Simulation summary

| Crystal | Space group | Functional | Calculated band-gap energy [eV] |
|---|---|---|---|
| PtPdSe4 | #14 | HSE03 | 0.67 |